Computed values

| Crystal | Symmetry | Functional | Remark | Bulk modulus [GPa] |
|---|---|---|---|---|
| ordered BeHg0.5Zn0.5Se2 | P3m1 | PET-OMat-S+D3(BJ) (machine-learned potential) | - | 63 |
| SrRhGe3 | I4mm | SevenNet-0 (machine-learned potential) | - | 77 |
| TaW2Mo | Immm | HSE | - | 290 |
| CaInGeH | P3m1 | SevenNet-l3i5 (machine-learned potential) | doubtful: it relaxed to a cell whose proportions differ from the given one's by over 8% | 42 |
| WIr2Cu | I4/mmm | PET-OMat-S (machine-learned potential) | - | 282 |
| KNaS | P4/nmm | revPBE0 | - | 22 |
| MgRuSn | Pmmm | HSE | - | 104 |
| ordered In0.8Ga0.2As0.4Sb0.6 | R3m | GGA-PBEsol | - | 48 |
| AgCuHgSnTe4 | I-4 | GGA-PBEsol | - | 48 |
| Nb2Zn | P4/nmm | HSE | - | 140 |
| ScPt5S | P4/mmm | GGA-PBEsol | - | 205 |
| Pt10CuNi | Imm2 | EAM (force field) | - | 250 |
| Ta4Ni5Ir3 | C2/m | GGA-PBEsol | - | 261 |
| ordered As2Te2Se0.5S0.5 | P2/m | MACE-MPA-0+D3(BJ) (machine-learned potential) | - | 25 |
| Hf2TaZr3N6 | R32 | GGA-PBEsol | - | 284 |
| Ba3Sr2SnS6 | C2 | GGA-PBEsol | - | 48 |